Simulation summary

- rhombohedral C3N2VZr4 in R-3m: vdW-DF-C09 (remark: doubtful: it includes the strain energy of another functional's geometry) formation energy -1.43 eV per atom
- orthorhombic Lu2NbO7Sc in Cmcm: r2SCAN formation energy -3.52 eV per atom